Computed values

[DFT (PBEsol)] famatinite Cu3SbS4, vanadium substituting for antimony, 1/4 substitution (remark: doubtful: the average over energy may be far from the value at the Fermi level itself, and can even change the other way): density of states N(E) averaged over approximately E_F ± 0.4 eV = 0.340 states/eV per atom
[r²SCAN+rVV10] W5Cr3N8 (P3m1): density of states N(E) averaged over approximately E_F ± 0.4 eV = 0.397 states/eV per atom, spin polarization around the Fermi energy = 18.57 %, largest local magnetic moment (spin contribution) = 1.814 μB